otherwise clean GaN(10-10) surface, reaction SiH3* + H* → SiH2* + H2(g) (elimination from an adsorbed fragment; the group's H leaves with the other site's H) at two bonded surface atoms (Ga-H and N-SiH3), 1.32 nm² supercell by transition-state theory on r²SCAN+rVV10 (remark: not checked against measurements; the products lie above the transition state) -> lg(k/s⁻¹) at 700 °C 2.6, lg(k/s⁻¹) at 900 °C 4.4, lg(k/s⁻¹) at 1100 °C 5.8
Si(110) with all other surface sites terminated by H, reaction SiH2CH3* + H* → SiH2* + CH4(g) (elimination from an adsorbed fragment; the group's CH3 leaves with the other site's H) at two bonded surface atoms (Ge-SiH2CH3 and Ge-H), cell area 1.25 nm² by transition-state theory on HSE06-D3(BJ)//r²SCAN+rVV10 with a CCSD(T) cluster correction (remark: not checked against measurements) -> log10 of the rate constant of crossing the barrier in s⁻¹ (from the start of the path, 400 °C) -7.4, log10 of the rate constant of crossing the barrier in s⁻¹ (from the start of the path, 600 °C) -2.6, log10 of the rate constant of crossing the barrier in s⁻¹ (from the start of the path, 800 °C) 0.4, log10 of the rate constant of crossing the barrier in s⁻¹ (from the start of the path, 1000 °C) 2.5
(2×1) phase of H-covered Si(001), reaction SiHCl3(g) + H* → SiHCl2* + HCl(g) (exchange with a surface group; the two bonds swap partners) at a surface Si atom, 2.36 nm² supercell by transition-state theory on ωB97M-V//r²SCAN+rVV10 with a CCSD(T) cluster correction (remark: not checked against measurements) -> common logarithm of the rate constant in s⁻¹ for the adsorbed reactant to cross the barrier at 800 °C 2.8, common logarithm of the rate constant in s⁻¹ for the adsorbed reactant to cross the barrier at 1000 °C 4.4
clean germanium (001) surface with a 2×1 reconstruction, reaction As (adatom) + Ge (top layer) → As (top layer) + Ge (adatom) (an adatom's exchange into the top layer), 2.56 nm² supercell by transition-state theory on RPBE//r²SCAN+rVV10 (remark: not checked against measurements) -> lg(k/s⁻¹) at 300 °C 4.7, lg(k/s⁻¹) at 400 °C 5.8, lg(k/s⁻¹) at 500 °C 6.7